{"compound": "Y2Pt3Zn", "space_group": "No. 194", "method": "r2SCAN meta-GGA", "density of states at the Fermi energy including spin-orbit interaction [per eV per atom]": 0.48, "atomization energy per atom with SOC [eV/atom]": 5.28}
{"compound": "HfPd2Au", "space_group": "No. 123", "method": "r2SCAN meta-GGA", "density of states at the Fermi energy including spin-orbit interaction [per eV per atom]": 0.32}
{"compound": "Cu2SnTe3", "space_group": "No. 9", "method": "r2SCAN+rVV10", "density of states at the Fermi energy including spin-orbit interaction [per eV per atom]": 0.07}
{"compound": "GdOs2Si2", "space_group": "No. 139", "method": "r2SCAN meta-GGA", "density of states at the Fermi energy including spin-orbit interaction [per eV per atom]": 0.54}